DFT results

When Pd5ZnSe in P4/mmm is calculated with HISS, the density of states N(E) averaged over approximately EF ± 0.4 eV is 0.206 states/eV per atom. When cobalt-site platinum (12-fold site) in Co2Al5 in P6_3/mmc (1 out of 8) is calculated with DFT-r2SCAN, the density of states N(E) averaged over approximately EF ± 0.4 eV is 0.253 states/eV per atom. When neutral interstitial hydrogen in Sr3Ca2Al5Sn in P-6m2 (33 atoms/cell) is calculated with DFT-HSE06, the density of states N(E) averaged over approximately EF ± 0.4 eV is 0.354 states/eV per atom. We ran r2SCAN+SOC on a neutral vacant hafnium site (site 1 of 2) in Hf4ZrTiN6 in P3 (36 atoms/cell) and found that its density of states N(E) averaged over approximately EF ± 0.4 eV is 0.267 states/eV per atom.